| Crystal | Space group | System | Method | Mean Al–O distance (defect Al to 4 O neighbours) [Å] |
|---|---|---|---|---|
| hexagonal La2O3 | P-3m1 | Al on La's site next to Sr on La's site, charge -1, C1 but nearly Cs symmetry | HSE06 at r²SCAN's lattice | 1.798 |